{"formula": "B3 BeSe", "xc": "r2SCAN", "density [g/cc]": 4.23, "energy relative to competing phases [meV per atom]": -939, "cohesive energy of the solid [eV per atom]": 4.10, "measured": "density = 4.315 g/cm³ (sphalerite), cohesive energy = 725 kJ/mol, or 3.76 eV per atom (heats of formation)"}
{"formula": "cubic NaLiAu₄", "sg": "F-43m, no. 216", "xc": "r2SCAN", "density [g/cc]": 11.52, "energy relative to competing phases [meV per atom]": 49, "cohesive energy of the solid [eV per atom]": 3.08, "Fermi-level density of states [per eV per atom]": 0.26}
{"formula": "cubic CaHg₂TiCl₆", "sg": "Fm-3m, no. 225", "xc": "r2SCAN+rVV10", "density [g/cc]": 4.46, "energy relative to competing phases [meV per atom]": 143, "cohesive energy of the solid [eV per atom]": 3.30}
{"formula": "hexagonal LaTl₂", "sg": "P6/mmm, no. 191", "xc": "r2SCAN", "density [g/cc]": 10.24, "cohesive energy of the solid [eV per atom]": 3.10, "Fermi-level density of states [per eV per atom]": 0.768}
{"formula": "cubic LiSn", "sg": "Pm-3m, no. 221", "xc": "PBEsol", "density [g/cc]": 5.32, "Fermi-level density of states [per eV per atom]": 0.32}
{"formula": "C15 TiCo₂", "xc": "r2SCAN", "density [g/cc]": 7.36, "energy relative to competing phases [meV per atom]": 48, "cohesive energy of the solid [eV per atom]": 4.94, "Fermi-level density of states [per eV per atom]": 0.72}
{"formula": "Hg2Si2O5", "sg": "C2", "xc": "r2SCAN", "density [g/cc]": 5.94, "energy relative to competing phases [meV per atom]": 43, "cohesive energy of the solid [eV per atom]": 4.80}
{"formula": "Rb2TeI4Cl2", "sg": "I4/mmm", "xc": "r2SCAN", "density [g/cc]": 3.99, "energy relative to competing phases [meV per atom]": 21, "cohesive energy of the solid [eV per atom]": 2.34}
{"formula": "cubic LiRaBr₃", "sg": "Pm-3m, no. 221", "xc": "r2SCAN+rVV10", "density [g/cc]": 5.63, "energy relative to competing phases [meV per atom]": 38, "cohesive energy of the solid [eV per atom]": 3.71}
{"formula": "monoclinic Li₂Sc₃O₅", "sg": "C2/m, no. 12", "xc": "r2SCAN", "density [g/cc]": 3.75, "energy relative to competing phases [meV per atom]": 27, "cohesive energy of the solid [eV per atom]": 6.16, "Fermi-level density of states [per eV per atom]": 0.21}
{"formula": "Sr7Au3", "sg": "P63mc", "xc": "r2SCAN", "density [g/cc]": 5.19, "energy relative to competing phases [meV per atom]": -1, "cohesive energy of the solid [eV per atom]": 2.82, "Fermi-level density of states [per eV per atom]": 0.70}
{"formula": "Cu3Ta7O19", "sg": "P63/m", "xc": "r2SCAN", "density [g/cc]": 8.61, "energy relative to competing phases [meV per atom]": 17, "cohesive energy of the solid [eV per atom]": 6.82}
{"formula": "Ac3Ir", "sg": "Pnma", "xc": "r2SCAN", "density [g/cc]": 9.98, "energy relative to competing phases [meV per atom]": 19, "cohesive energy of the solid [eV per atom]": 4.91, "Fermi-level density of states [per eV per atom]": 0.94}
{"formula": "CaFe2O4-type SrY₂O₄", "xc": "r2SCAN", "density [g/cc]": 5.35, "energy relative to competing phases [meV per atom]": -11, "cohesive energy of the solid [eV per atom]": 6.68, "measured": "density = 5.28 g/cm³ (ceramic, 298 K, bulk density of sintered sample, 98.8% dense)"}
{"formula": "tetragonal Ba₄SnS₄F₄", "sg": "I-42m, no. 121", "xc": "PBEsol", "density [g/cc]": 4.57}
{"formula": "tetragonal Mg₄AlPS₄", "sg": "I-4, no. 82", "xc": "r2SCAN", "density [g/cc]": 2.10, "energy relative to competing phases [meV per atom]": 158, "cohesive energy of the solid [eV per atom]": 3.90}
{"formula": "hexagonal LiPt₂Cu", "sg": "P6₃/mmc, no. 194", "xc": "r2SCAN", "density [g/cc]": 14.00, "energy relative to competing phases [meV per atom]": 47, "cohesive energy of the solid [eV per atom]": 4.60, "Fermi-level density of states [per eV per atom]": 0.33}
{"formula": "tetragonal NaAg₆Te₄", "sg": "I4/mmm, no. 139", "xc": "r2SCAN+rVV10", "density [g/cc]": 7.04, "energy relative to competing phases [meV per atom]": 55, "cohesive energy of the solid [eV per atom]": 2.92, "Fermi-level density of states [per eV per atom]": 0.26}
{"formula": "LuOsB2", "sg": "Pnma", "xc": "r2SCAN", "density [g/cc]": 13.50, "energy relative to competing phases [meV per atom]": -4, "cohesive energy of the solid [eV per atom]": 6.89, "Fermi-level density of states [per eV per atom]": 0.34}
{"formula": "cubic CoRuAl₂", "sg": "Fm-3m, no. 225", "xc": "r2SCAN", "density [g/cc]": 7.21, "energy relative to competing phases [meV per atom]": -16, "cohesive energy of the solid [eV per atom]": 5.19, "Fermi-level density of states [per eV per atom]": 0.32}
{"formula": "orthorhombic WTeO₅", "sg": "Pmm2, no. 25", "xc": "r2SCAN", "density [g/cc]": 6.35, "cohesive energy of the solid [eV per atom]": 5.17}
{"formula": "trigonal AgBiHgI₆", "sg": "P312, no. 149", "xc": "r2SCAN+rVV10", "density [g/cc]": 6.35, "energy relative to competing phases [meV per atom]": 63, "cohesive energy of the solid [eV per atom]": 2.02}
{"formula": "Li2ZnIn2", "sg": "R-3m", "xc": "r2SCAN", "density [g/cc]": 5.47, "energy relative to competing phases [meV per atom]": 113, "cohesive energy of the solid [eV per atom]": 2.09, "Fermi-level density of states [per eV per atom]": 0.29}
{"formula": "tetragonal ZnBeTe₂", "sg": "P-4m2, no. 115", "xc": "r2SCAN+rVV10", "density [g/cc]": 5.43, "energy relative to competing phases [meV per atom]": 18, "cohesive energy of the solid [eV per atom]": 3.12}
{"formula": "monoclinic Sb₂O₂(CO₃)", "sg": "Pc, no. 7", "xc": "r2SCAN", "density [g/cc]": 5.10, "energy relative to competing phases [meV per atom]": 11, "cohesive energy of the solid [eV per atom]": 4.74}
{"formula": "hexagonal DyPt₂Be₃", "sg": "P6/mmm, no. 191", "xc": "r2SCAN", "density [g/cc]": 11.33, "Fermi-level density of states [per eV per atom]": 0.308}
{"formula": "rock-salt ThN", "sg": "Fm-3m, no. 225", "xc": "r2SCAN+rVV10", "density [g/cc]": 11.93, "cohesive energy of the solid [eV per atom]": 7.37, "Fermi-level density of states [per eV per atom]": 0.503, "measured": "density = 11.9 g/cm³, cohesive energy = 1426 kJ/mol (heats of formation)"}
{"formula": "hexagonal PI₃", "sg": "P6₃cm, no. 185", "xc": "r2SCAN+rVV10", "density [g/cc]": 4.32, "energy relative to competing phases [meV per atom]": 5, "cohesive energy of the solid [eV per atom]": 2.04, "measured": "PI3 (phase not stated): density = 4.294 g/cm³ (194 K)"}
{"formula": "rhombohedral Tl₂Pb(SeO₄)₂", "sg": "R-3m, no. 166", "xc": "r2SCAN+rVV10", "density [g/cc]": 7.21, "energy relative to competing phases [meV per atom]": -16, "cohesive energy of the solid [eV per atom]": 3.79}
{"formula": "trigonal La₂MgSi₂Te₂", "sg": "P3m1, no. 156", "xc": "r2SCAN", "density [g/cc]": 5.10, "energy relative to competing phases [meV per atom]": 87, "cohesive energy of the solid [eV per atom]": 4.43, "Fermi-level density of states [per eV per atom]": 0.28}
{"formula": "Bi2Br3Cl3", "sg": "P-31m", "xc": "r2SCAN+rVV10", "density [g/cc]": 4.80, "energy relative to competing phases [meV per atom]": 14, "cohesive energy of the solid [eV per atom]": 2.69}
{"formula": "tetragonal NaZrTcH₆", "sg": "P4/nmm, no. 129", "xc": "r2SCAN", "density [g/cc]": 4.26, "energy relative to competing phases [meV per atom]": -64, "cohesive energy of the solid [eV per atom]": 3.43}